Task: estimate the optB88-vdW result for N(O) (2-fold site) in tetragonal PbTiO3 (P4mm) (1 in 18).
Answer: theoretical largest energy gap near the Fermi level 1.364 eV and theoretical HOMO-LUMO gap 0.310 eV

Q: What does revPBE give for the (001) surface of Au (Fm-3m) (22.4 Å film)?
A: The work function is 4.92 eV.
In the lab, the (001) surface of Au (Fm-3m) shows a work function of 5.47 eV (fcc, single crystal, (001) face).

Q: What does DFT-r2SCAN give for rhombohedral Cd4 In4 N1 O15 Sc4 (R3m)?
A: The largest local magnetic moment (spin contribution) is 0.614 μB.

Q: What does PBE+D3(BJ) give for an ultrathin sheet of monoclinic ordered SnS0.6Se1.4 (Cm) (2 layers)?
A: The cleavage energy Ecl is 0.37 J m-2.

Q: What does WC give for Mn2GaAl (Pmmm)?
A: The theoretical band-gap energy is 0.00 eV.

Task: estimate the DFT (LDA) result for the (010) surface plane of orthorhombic C1 Hf1 N2 Ti2 (Imm2) (8.7 Å film) (remark: doubtful: it includes the strain energy of another functional's geometry).
Answer: specific surface energy 1.82 J m-2

Q: What does DFT-PBE give for hexagonal Co1 Fe1 (P-6m2) (remark: not the ground state)?
A: The formation energy per atom is 0.11 eV/atom.

Task: estimate the DFT (LDA) result for an ultrathin sheet of Janus PtSSe (1 layer) (remark: doubtful).
Answer: ionisation energy 6.54 eV